First-principles data

GGA-PBEsol gives TaNbCo4Al2 intermetallic (P4/mmm, #123) a DOS within ~0.4 eV of E_F of 0.532 states/eV per atom, a spin polarization near E_F of 6.26 %, a largest on-site spin moment of 0.989 μB, a MCA energy (positive for easy-axis anisotropy) of 0.017 meV atom⁻¹, a uniaxial magnetocrystalline anisotropy constant K_u (positive for easy axis) of 0.211 MJ/m³ and an orbital magnetic moment of the most magnetic element of 0.044 μB.